Simulation summary

Calculations on an O vacancy in the interfacial region between an amorphous Al2O3 film and the ZnO(11-20) substrate (distance from interface 2 into ZnO = 2.4 Å, 4 bonds to Zn) with HSE06 (remark: one site in one model; a metastable level; not converged with the cell's size; this method missed its lab check) yield a trap energy ET − Ev in ZnO band-edge reference, vertical transition +1 → +2 of 0.82 eV, a structural relaxation energy after vertical charging, q = +1 to q = +2 of 1.34 eV and a total mass-weighted displacement, +2/+1 of 6.2 amu^½ Å.